When the reaction [C2H3O2]* + Hf(OtBu)4 → OtBu* + [C2H3O2]Hf(OtBu)3 (Hf(OtBu)4 = tetrakis(tert-butoxo)hafnium) at a full inhibitor layer of acetic acid (bound by AcOH + OH* → C2H3O2* + H2O; 3.4 per nm²), less one molecule per cell, on amorphous SiO$_{2}$ film surface with an areal OH density of 4.1/nm² (1.45 nm² cell) is calculated with r2SCAN+rVV10 (remark: one patch of a glass that a learned potential made; the slab has a lower form), the Bader charge of the reacting Si atom at the transition state is 3.30 e and the Bader charge of the reacting Hf atom at the transition state is 2.70 e.
We ran r2SCAN+rVV10 on the reaction NMe3 → C3H9N* (in which the surface's N-Si bond parts; NMe3 = trimethylamine) on amorphous Si$_{3}$N$_{4}$ with surface densities of 4.3 NH$_{2}$ and 4.3 NH per nm² (1.16 nm² cell) (remark: one patch of a glass that a learned potential made; the slab has a lower form) and found that its Bader charge of the reacting Si atom at the transition state is 3.12 e.